Computed values

Compound, Space group, System, Theory, Result
alpha-aluminium oxide, -, "pair made of fluorine replacing oxygen and calcium replacing aluminum, charge +1, spin 1/2, about C1 symmetry, nucleus: Al with 6 O at 1.80 to 2.03 Å, 2.0 Å from the atom with the most spin", DFT-HSE06, ²⁷Al quadrupolar coupling constant 5.06 MHz; quadrupole asymmetry parameter 0.36; atomic spin population (Voronoi partitioning) -0.007 electrons; s-orbital spin population in the atom's PAW sphere -0.002 electrons; site-projected net spin of p character (PAW sphere) -0.003 electrons; N_d↑ − N_d↓ in the atom's PAW sphere -0.002 electrons
wurtzite AlN, P63mc, "Be on Al's site next to Ti on Al's site, charge -1, spin 1/2, about Cs symmetry, nucleus: Al with 4 N at 1.85 to 1.92 Å, 3.07 Å from the atom with the most spin, mean of 2 alike", PBEsol on HSE06 geometries, ²⁷Al quadrupolar coupling constant 3.56 MHz; atomic spin population (Voronoi partitioning) 0.005 electrons